First-principles data

formula, theory, result
Al0.375Ga0.625As0.875P0.125/Al0.125Ga0.875As on GaAs(001), HSE06 + spin-orbit coupling, electron barrier from the first layer into the second -0.282 eV; hole barrier from the first layer into the second -0.184 eV; calculated first layer's gap 1.904 eV; calculated second layer's gap 1.439 eV
In0.125Al0.875As0.375P0.625/InAlP (In content 31.25%) heterostructure on GaAs(001), HSE06 + spin-orbit coupling, electron barrier from the first layer into the second 0.013 eV; hole barrier from the first layer into the second 0.118 eV; calculated first layer's gap 1.955 eV; calculated second layer's gap 2.087 eV
In0.25Al0.375Ga0.375Sb/In0.6875Ga0.3125As0.4375Sb0.5625 on GaSb(001), HSE06 + spin-orbit coupling, electron barrier from the first layer into the second -0.892 eV; hole barrier from the first layer into the second 0.093 eV; calculated first layer's gap 0.932 eV; calculated second layer's gap 0.133 eV
β-AlIn0.25Ga0.75O3/β-(Al0.75In0.25)2O3 heterostructure on β-Al0.25Ga1.75O3(−201), a dielectric-dependent hybrid + spin-orbit coupling, electron barrier from the first layer into the second 0.363 eV; calculated first layer's gap 5.776 eV; calculated second layer's gap 6.109 eV